Relaxed structures from a DFT study of PH2 adsorbed on Al-terminated Ni2Al3(10-11)

They can include metastable forms and reference structures, such as a clean host or a free molecule. Learned potentials proposed many of the starting structures, and made any amorphous part.

A slab (Al60H2Ni30P), relaxed in rev-vdW-DF2 with the first 50 atoms held:
93
Lattice="11.7163 0 0 -5.5533 10.3166 0 0 0 25" pbc="T T F"
Al 5.361 1.13 6
Al 1.908 3.193 6
Al -1.546 5.256 6
Al 6.716 7.32 6
Al 3.262 9.383 6
Al 2.685 0.572 6.107
Al 8.154 1.882 6.054
Al -0.769 2.635 6.107
Al 4.7 3.946 6.054
Al 7.493 4.698 6.107
Al 1.246 6.009 6.054
Al 4.039 6.762 6.107
Al -2.208 8.072 6.054
Al 0.585 8.825 6.107
Al 6.055 10.136 6.054
Ni 9.837 0.777 7.418
Ni 6.383 2.841 7.418
Ni 2.929 4.904 7.418
Ni -0.524 6.967 7.418
Ni -3.978 9.031 7.418
Ni 7.162 0.221 7.528
Ni 3.708 2.284 7.528
Ni 0.254 4.348 7.528
Ni -3.2 6.411 7.528
Ni 5.063 8.474 7.528
Al 2.598 0.427 8.839
Al -0.856 2.49 8.839
Al 7.407 4.553 8.839
Al 3.953 6.617 8.839
Al 0.499 8.68 8.839
Al 5.391 1.179 8.892
Al 8.184 1.932 8.946
Al 1.937 3.243 8.892
Al 4.73 3.995 8.946
Al -1.517 5.306 8.892
Al 1.276 6.059 8.946
Al 6.746 7.369 8.892
Al -2.178 8.122 8.946
Al 3.292 9.433 8.892
Al 6.085 10.185 8.946
Ni 7.074 0.074 10.257
Ni 3.62 2.138 10.257
Ni 0.166 4.201 10.257
Ni -3.287 6.264 10.257
Ni 4.975 8.328 10.257
Ni 0.945 1.582 10.366
Ni 9.207 3.645 10.366
Ni 5.753 5.708 10.366
Ni 2.299 7.771 10.366
Ni -1.155 9.835 10.366
Al 8.099 1.812 11.642
Al 1.208 5.927 11.639
Al -2.247 7.989 11.637
Al 2.622 0.462 11.726
Al -0.851 2.506 11.705
Al 1.951 3.296 11.742
Al 4.642 3.844 11.68
Al 7.421 4.574 11.716
Al 3.967 6.658 11.736
Al 6.788 7.409 11.743
Al 0.515 8.693 11.714
Al 6.001 10.049 11.65
Al 5.424 1.215 11.769
Al -1.488 5.344 11.775
Al 3.305 9.487 11.768
Ni 5.635 5.546 13.148
Ni 0.841 1.395 13.195
Ni 9.095 3.452 13.225
Ni 3.002 4.964 13.216
Ni 2.19 7.578 13.244
Ni -3.932 9.109 13.248
Ni -1.268 9.649 13.206
Ni 9.887 0.87 13.275
Ni 6.412 2.935 13.291
Ni -0.465 7.05 13.282
Al 7.939 1.553 14.396
Al -0.678 2.741 14.441
Al 2.007 3.13 14.416
Al 1.087 5.664 14.383
Al 6.664 7.318 14.417
Al -2.39 7.78 14.404
Al 0.65 8.956 14.448
Al 5.91 9.887 14.444
Al 2.683 0.568 14.514
Al 5.256 1.178 14.465
Al 7.516 4.787 14.457
Al -1.567 5.243 14.483
Al 3.302 9.335 14.464
Al 4.633 3.824 14.631
Al 4.024 6.743 14.606
P 4.312 5.299 16.55
H 3.205 5 17.398
H 5.298 5.628 17.528

A slab (Al60H2Ni30P), relaxed in rev-vdW-DF2 with the first 50 atoms held:
93
Lattice="11.7163 0 0 -5.5533 10.3166 0 0 0 25" pbc="T T F"
Al 5.361 1.13 6
Al 1.908 3.193 6
Al -1.546 5.256 6
Al 6.716 7.32 6
Al 3.262 9.383 6
Al 2.685 0.572 6.107
Al 8.154 1.882 6.054
Al -0.769 2.635 6.107
Al 4.7 3.946 6.054
Al 7.493 4.698 6.107
Al 1.246 6.009 6.054
Al 4.039 6.762 6.107
Al -2.208 8.072 6.054
Al 0.585 8.825 6.107
Al 6.055 10.136 6.054
Ni 9.837 0.777 7.418
Ni 6.383 2.841 7.418
Ni 2.929 4.904 7.418
Ni -0.524 6.967 7.418
Ni -3.978 9.031 7.418
Ni 7.162 0.221 7.528
Ni 3.708 2.284 7.528
Ni 0.254 4.348 7.528
Ni -3.2 6.411 7.528
Ni 5.063 8.474 7.528
Al 2.598 0.427 8.839
Al -0.856 2.49 8.839
Al 7.407 4.553 8.839
Al 3.953 6.617 8.839
Al 0.499 8.68 8.839
Al 5.391 1.179 8.892
Al 8.184 1.932 8.946
Al 1.937 3.243 8.892
Al 4.73 3.995 8.946
Al -1.517 5.306 8.892
Al 1.276 6.059 8.946
Al 6.746 7.369 8.892
Al -2.178 8.122 8.946
Al 3.292 9.433 8.892
Al 6.085 10.185 8.946
Ni 7.074 0.074 10.257
Ni 3.62 2.138 10.257
Ni 0.166 4.201 10.257
Ni -3.287 6.264 10.257
Ni 4.975 8.328 10.257
Ni 0.945 1.582 10.366
Ni 9.207 3.645 10.366
Ni 5.753 5.708 10.366
Ni 2.299 7.771 10.366
Ni -1.155 9.835 10.366
Al 4.648 3.863 11.637
Al 1.196 5.92 11.639
Al -2.252 7.989 11.623
Al 6.004 10.053 11.642
Al 2.612 0.45 11.697
Al 8.105 1.793 11.652
Al -0.846 2.511 11.72
Al 7.411 4.573 11.712
Al 3.978 6.651 11.738
Al 0.51 8.701 11.707
Al 5.414 1.221 11.77
Al 1.959 3.276 11.764
Al -1.497 5.341 11.764
Al 6.787 7.408 11.754
Al 3.32 9.469 11.787
Ni 0.831 1.394 13.204
Ni 9.091 3.475 13.193
Ni 2.961 4.963 13.248
Ni 5.625 5.51 13.231
Ni -0.495 7.038 13.243
Ni 2.208 7.598 13.185
Ni -3.909 9.126 13.219
Ni -1.266 9.641 13.191
Ni 9.879 0.853 13.286
Ni 6.434 2.919 13.267
Al 2.746 0.659 14.438
Al 8.012 1.657 14.445
Al 4.508 3.616 14.402
Al 1.09 5.773 14.417
Al 6.649 7.343 14.443
Al -2.413 7.761 14.383
Al 5.906 9.852 14.408
Al 5.391 1.073 14.474
Al -0.755 2.675 14.483
Al 1.856 3.186 14.466
Al 7.535 4.798 14.468
Al -1.54 5.223 14.471
Al 0.597 8.834 14.462
Al 4.01 6.687 14.551
Al 3.208 9.406 14.555
P 3.624 8.002 16.51
H 2.515 7.664 17.352
H 4.66 8.181 17.47
